First-principles data

optB88-vdW//rev-vdW-DF2 predicts that the reaction MoO2(acac)2(g) + 4 HCHO(g) → Mo(s) + 2 C2H2(g) + 10 CO(g) + 9 H2(g) (acac: acetylacetonate) (remark: this method missed its lab check, putting depositions too far uphill) has a ΔE<sub>elec</sub> of reaction of 16.49 eV, a reaction free energy at 200 °C with each gas at 1 bar of 3.47 eV, a reaction free energy at 300 °C with each gas at 1 bar of 1.24 eV and a reaction free energy at 400 °C with each gas at 1 bar of -1.01 eV.
RPBE//rev-vdW-DF2 predicts that the reaction Ir(C2H4)2Cp(g) + 37/2 O3(g) → Ir(s) + C2H4(g) + 7 CO2(g) + 37/2 O2(g) + 9/2 H2O(g) (remark: this method missed its lab check, putting depositions too far uphill) has a ΔE<sub>elec</sub> of reaction of -66.19 eV, a reaction free energy at 200 °C with each gas at 1 bar of -73.83 eV, a reaction free energy at 300 °C with each gas at 1 bar of -75.49 eV and a reaction free energy at 400 °C with each gas at 1 bar of -77.11 eV.
RPBE//rev-vdW-DF2 gives the reaction 5/2 Mo3Si(s) + Si2H6(g) → 3/2 Mo5Si3(s) + 3 H2(g) (remark: not checked against measurements) a ΔE<sub>elec</sub> of reaction of -1.63 eV, a reaction free energy at 200 °C with each gas at 1 bar of -2.65 eV, a reaction free energy at 300 °C with each gas at 1 bar of -2.83 eV and a reaction free energy at 400 °C with each gas at 1 bar of -3.03 eV.
r2SCAN+rVV10//rev-vdW-DF2 predicts that the reaction Ir(CH2CHCH2)3(g) + AlI3(g) + 3/2 H2(g) → IrAl(s) + 3 CH3CHCH2(g) + 3/2 I2(g) (remark: this method missed its lab check, putting depositions too far uphill) has a ΔE<sub>elec</sub> of reaction of -1.38 eV, a reaction free energy at 200 °C with each gas at 1 bar of -2.24 eV, a reaction free energy at 300 °C with each gas at 1 bar of -2.46 eV and a reaction free energy at 400 °C with each gas at 1 bar of -2.67 eV.
optB88-vdW//rev-vdW-DF2 predicts that Ru(s) formation from Ru(PF<sub>3</sub>)<sub>5</sub>(g) and 5 N<sub>2</sub>O(g) with 5 POF<sub>3</sub>(g) and 5 N<sub>2</sub>(g) as by-products (remark: this method missed its lab check, putting depositions too far uphill) has a ΔE<sub>elec</sub> of reaction of -13.31 eV, a reaction free energy at 200 °C with each gas at 1 bar of -16.35 eV, a reaction free energy at 300 °C with each gas at 1 bar of -16.91 eV and a reaction free energy at 400 °C with each gas at 1 bar of -17.47 eV.
RPBE//rev-vdW-DF2 predicts that the reaction Rh(acac)(cod)(g) + 67/2 H2O2(g) → Rh(s) + 13 CO2(g) + 43 H2O(g) (acac: acetylacetonate, cod: 1,5-cyclooctadiene) (remark: this method missed its lab check, putting depositions too far uphill) has a ΔE<sub>elec</sub> of reaction of -106.39 eV, a reaction free energy at 200 °C with each gas at 1 bar of -121.35 eV, a reaction free energy at 300 °C with each gas at 1 bar of -124.29 eV and a reaction free energy at 400 °C with each gas at 1 bar of -127.16 eV.
RPBE//rev-vdW-DF2 predicts that the reaction 1/2 [CoCl2]2(g) + 3/2 Si2H6(g) → CoSi2(s) + SiCl2(g) + 9/2 H2(g) (remark: this method missed its lab check, putting depositions too far uphill) has a ΔE<sub>elec</sub> of reaction of -1.92 eV, a reaction free energy at 200 °C with each gas at 1 bar of -3.73 eV, a reaction free energy at 300 °C with each gas at 1 bar of -4.06 eV and a reaction free energy at 400 °C with each gas at 1 bar of -4.40 eV.
r2SCAN+rVV10//rev-vdW-DF2 predicts that the reaction Ta(N(CH3)2)5(g) + 3/2 [AlH(CH3)2]3(g) → Al3Ta(s) + 3/2 Al(CH3)3(g) + 5 CH3NCH2(g) + 5/2 H2(g) + 9/2 CH4(g) (remark: this method missed its lab check, putting depositions too far uphill) has a ΔE<sub>elec</sub> of reaction of 5.17 eV, a reaction free energy at 200 °C with each gas at 1 bar of -2.72 eV, a reaction free energy at 300 °C with each gas at 1 bar of -4.21 eV and a reaction free energy at 400 °C with each gas at 1 bar of -5.68 eV.